Within r²SCAN-L, K$_4$IBrCl$_2$F$_4$ (Amm2) is found to have a reciprocal of the direction-averaged inverse hole effective mass of 2.165 m_e.